DFT results

We ran LAK on r²SCAN geometries on an H atom (of a hydroxyl; nearest O at 0.976 and 2.15 Å; its O has Ga at 1.94 Å (which has 4 O), In at 2.29 Å (5 O), In at 2.59 Å (6 O)) at an O vacancy holding two H (charge +2; as one H on metal and a hydroxyl; the missing O was bonded to 2 In, 1 Ga and 1 Zn; nearest metals Ga at 1.9 Å, Zn at 2.1 Å, In at 2.3 Å, In at 2.5 Å and Zn at 3.3 Å) in a-InGaZnO$_{4}$ obtained at a quenching rate of 3 K ps⁻¹ (remark: such values missed their lab check, which had only other elements; a learned potential made the glass) and found that its electric quadrupole coupling constant C_Q of the ²H nucleus is 0.264 MHz and its EFG asymmetry parameter η is 0.06.